Within r2SCAN, NiIrSn2 (Pnnm) is found to have a states at the Fermi level per eV per atom of its element (Ni 3d) of 0.50, a states at the Fermi level per eV per atom of its element (Ir 5d) of 0.36, a states at the Fermi level per eV per atom of its element (Sn 5s) of 0.048 and a states at the Fermi level per eV per atom of its element (Sn 5p) of 0.31.
Within r2SCAN, tetragonal Zn6Al (#125) is found to have a states at the Fermi level per eV per atom of its element (Zn 3d) of 0.006 and a states at the Fermi level per eV per atom of its element (Al 3p) of 0.34.
orthorhombic Ni2IrZn8 (#65) was studied in r2SCAN, where its states at the Fermi level per eV per atom of its element (Ni 3d) equals 0.64, its states at the Fermi level per eV per atom of its element (Ir 5d) equals 0.48 and its states at the Fermi level per eV per atom of its element (Zn 3d) equals 0.009.
Within r2SCAN, tetragonal Ba4RhO6 (#139) is found to have a states at the Fermi level per eV per atom of its element (Ba 5d) of 0.026, a states at the Fermi level per eV per atom of its element (Rh 4d) of 1.41 and a states at the Fermi level per eV per atom of its element (O 2p) of 0.18.
tetragonal Ba2RhAu3Sn4 (#115) was studied in r2SCAN, where its states at the Fermi level per eV per atom of its element (Ba 5d) equals 0.58, its states at the Fermi level per eV per atom of its element (Rh 4d) equals 0.99, its states at the Fermi level per eV per atom of its element (Au 5d) equals 0.12, its states at the Fermi level per eV per atom of its element (Sn 5s) equals 0.074 and its states at the Fermi level per eV per atom of its element (Sn 5p) equals 0.57.
orthorhombic SrPtGa2 (#63) was studied in r2SCAN, where its states at the Fermi level per eV per atom of its element (Sr 4d) equals 0.39, its states at the Fermi level per eV per atom of its element (Pt 5d) equals 0.22, its states at the Fermi level per eV per atom of its element (Ga 4s) equals 0.050 and its states at the Fermi level per eV per atom of its element (Ga 4p) equals 0.44.
orthorhombic Pt5AuZn2 (#55) was studied in r2SCAN, where its states at the Fermi level per eV per atom of its element (Pt 5d) equals 0.90, its states at the Fermi level per eV per atom of its element (Au 5d) equals 0.34 and its states at the Fermi level per eV per atom of its element (Zn 3d) equals 0.017.
Within r2SCAN, monoclinic Co2Ni5Pd4 (#12) is found to have a states at the Fermi level per eV per atom of its element (Co 3d) of 1.12, a states at the Fermi level per eV per atom of its element (Ni 3d) of 0.93 and a states at the Fermi level per eV per atom of its element (Pd 4d) of 0.47.
triclinic MnNi6Ir2 (#2) was studied in r2SCAN, where its states at the Fermi level per eV per atom of its element (Mn 3d) equals 0.45, its states at the Fermi level per eV per atom of its element (Ni 3d) equals 0.99 and its states at the Fermi level per eV per atom of its element (Ir 5d) equals 0.94.
tetragonal CuAg8 (#139) was studied in r2SCAN, where its states at the Fermi level per eV per atom of its element (Cu 3d) equals 0.072 and its states at the Fermi level per eV per atom of its element (Ag 4d) equals 0.038.
hexagonal Zr4SbN2S (#187) was studied in r2SCAN, where its states at the Fermi level per eV per atom of its element (Zr 4d) equals 0.54, its states at the Fermi level per eV per atom of its element (Sb 5s) equals 0.008, its states at the Fermi level per eV per atom of its element (Sb 5p) equals 0.057, its states at the Fermi level per eV per atom of its element (N 2p) equals 0.054 and its states at the Fermi level per eV per atom of its element (S 3p) equals 0.049.
Within r2SCAN, cubic Ru2WGa (#225) is found to have a states at the Fermi level per eV per atom of its element (Ru 4d) of 0.96, a states at the Fermi level per eV per atom of its element (W 5d) of 1.61, a states at the Fermi level per eV per atom of its element (Ga 4s) of 0.042 and a states at the Fermi level per eV per atom of its element (Ga 4p) of 0.14.
Within r2SCAN, orthorhombic Ca2Au5Ga3 (#36) is found to have a states at the Fermi level per eV per atom of its element (Ca 3d) of 0.34, a states at the Fermi level per eV per atom of its element (Au 5d) of 0.081, a states at the Fermi level per eV per atom of its element (Ga 4s) of 0.062 and a states at the Fermi level per eV per atom of its element (Ga 4p) of 0.53.
HfTaNi4 (Imma) was studied in r2SCAN, where its states at the Fermi level per eV per atom of its element (Hf 5d) equals 0.34, its states at the Fermi level per eV per atom of its element (Ta 5d) equals 0.38 and its states at the Fermi level per eV per atom of its element (Ni 3d) equals 0.28.
hexagonal LaPd4Cu (#187) was studied in r2SCAN, where its states at the Fermi level per eV per atom of its element (La 5d) equals 0.23, its states at the Fermi level per eV per atom of its element (La 4f) equals 0.048, its states at the Fermi level per eV per atom of its element (Pd 4d) equals 0.42 and its states at the Fermi level per eV per atom of its element (Cu 3d) equals 0.083.
Within r2SCAN, ZrFe3Zn9 (C2/m) is found to have a states at the Fermi level per eV per atom of its element (Zr 4d) of 0.80, a states at the Fermi level per eV per atom of its element (Fe 3d) of 0.82 and a states at the Fermi level per eV per atom of its element (Zn 3d) of 0.010.
tetragonal LaNiSn3 (#107) was studied in r2SCAN, where its states at the Fermi level per eV per atom of its element (La 5d) equals 0.28, its states at the Fermi level per eV per atom of its element (La 4f) equals 0.11, its states at the Fermi level per eV per atom of its element (Ni 3d) equals 0.21, its states at the Fermi level per eV per atom of its element (Sn 5s) equals 0.044 and its states at the Fermi level per eV per atom of its element (Sn 5p) equals 0.17.
orthorhombic Mg9Pd11Ga4 (#65) was studied in r2SCAN, where its states at the Fermi level per eV per atom of its element (Pd 4d) equals 0.16, its states at the Fermi level per eV per atom of its element (Ga 4s) equals 0.067 and its states at the Fermi level per eV per atom of its element (Ga 4p) equals 0.35.
Within r2SCAN, Co4RuGa5 (P4/mmm) is found to have a states at the Fermi level per eV per atom of its element (Co 3d) of 0.32, a states at the Fermi level per eV per atom of its element (Ru 4d) of 0.70, a states at the Fermi level per eV per atom of its element (Ga 4s) of 0.006 and a states at the Fermi level per eV per atom of its element (Ga 4p) of 0.079.
Within r2SCAN, orthorhombic HfCrGe (#62) is found to have a states at the Fermi level per eV per atom of its element (Hf 5d) of 0.72, a states at the Fermi level per eV per atom of its element (Cr 3d) of 0.66, a states at the Fermi level per eV per atom of its element (Ge 4s) of 0.013 and a states at the Fermi level per eV per atom of its element (Ge 4p) of 0.16.
Within r2SCAN, Sr2NiRuZn6 (R-3m) is found to have a states at the Fermi level per eV per atom of its element (Sr 4d) of 0.63, a states at the Fermi level per eV per atom of its element (Ni 3d) of 0.32, a states at the Fermi level per eV per atom of its element (Ru 4d) of 0.43 and a states at the Fermi level per eV per atom of its element (Zn 3d) of 0.010.
Within r2SCAN, Sc2Cu3Si (P63/mmc) is found to have a states at the Fermi level per eV per atom of its element (Sc 3d) of 0.91, a states at the Fermi level per eV per atom of its element (Cu 3d) of 0.10 and a states at the Fermi level per eV per atom of its element (Si 3p) of 0.16.
ZnTi6N4 (Cmcm) was studied in r2SCAN, where its states at the Fermi level per eV per atom of its element (Zn 3d) equals 0.029, its states at the Fermi level per eV per atom of its element (Ti 3d) equals 0.77 and its states at the Fermi level per eV per atom of its element (N 2p) equals 0.056.
orthorhombic TiTa14Ru (#65) was studied in r2SCAN, where its states at the Fermi level per eV per atom of its element (Ti 3d) equals 1.58, its states at the Fermi level per eV per atom of its element (Ta 5d) equals 0.92 and its states at the Fermi level per eV per atom of its element (Ru 4d) equals 0.36.
tetragonal La2Rh4Sn3Sb (#115) was studied in r2SCAN, where its states at the Fermi level per eV per atom of its element (La 5d) equals 0.71, its states at the Fermi level per eV per atom of its element (La 4f) equals 0.076, its states at the Fermi level per eV per atom of its element (Rh 4d) equals 0.49, its states at the Fermi level per eV per atom of its element (Sn 5s) equals 0.038, its states at the Fermi level per eV per atom of its element (Sn 5p) equals 0.42 and its states at the Fermi level per eV per atom of its element (Sb 5s) equals 0.017.
Within r2SCAN, hexagonal CaRu6P4 (#187) is found to have a states at the Fermi level per eV per atom of its element (Ca 3d) of 0.16, a states at the Fermi level per eV per atom of its element (Ru 4d) of 0.55 and a states at the Fermi level per eV per atom of its element (P 3p) of 0.11.
tetragonal CaRh2Al9 (#141) was studied in r2SCAN, where its states at the Fermi level per eV per atom of its element (Ca 3d) equals 0.36, its states at the Fermi level per eV per atom of its element (Rh 4d) equals 0.32 and its states at the Fermi level per eV per atom of its element (Al 3p) equals 0.26.
monoclinic Ag3InCl7 (#8) was studied in r2SCAN+rVV10, where its states at the Fermi level per eV per atom of its element (Ag 4d) equals 0.59, its states at the Fermi level per eV per atom of its element (In 5s) equals 0.005, its states at the Fermi level per eV per atom of its element (In 5p) equals 0.011 and its states at the Fermi level per eV per atom of its element (Cl 3p) equals 0.33.
tetragonal La2ZnGa (#123) was studied in r2SCAN, where its states at the Fermi level per eV per atom of its element (La 5d) equals 1.19, its states at the Fermi level per eV per atom of its element (La 4f) equals 0.15, its states at the Fermi level per eV per atom of its element (Zn 3d) equals 0.018, its states at the Fermi level per eV per atom of its element (Ga 4s) equals 0.049 and its states at the Fermi level per eV per atom of its element (Ga 4p) equals 0.60.
BaAgTe2Se4 (I-42m) was studied in r2SCAN+rVV10, where its states at the Fermi level per eV per atom of its element (Ag 4d) equals 0.10, its states at the Fermi level per eV per atom of its element (Ba 5d) equals 0.047, its states at the Fermi level per eV per atom of its element (Te 5s) equals 0.055, its states at the Fermi level per eV per atom of its element (Te 5p) equals 0.71 and its states at the Fermi level per eV per atom of its element (Se 4p) equals 0.36.
Mg5PdGa4 (P4/mmm) was studied in r2SCAN, where its states at the Fermi level per eV per atom of its element (Pd 4d) equals 0.16, its states at the Fermi level per eV per atom of its element (Ga 4s) equals 0.11 and its states at the Fermi level per eV per atom of its element (Ga 4p) equals 0.44.
Within r2SCAN, orthorhombic ScAgSi (#62) is found to have a states at the Fermi level per eV per atom of its element (Sc 3d) of 0.27, a states at the Fermi level per eV per atom of its element (Ag 4d) of 0.020 and a states at the Fermi level per eV per atom of its element (Si 3p) of 0.033.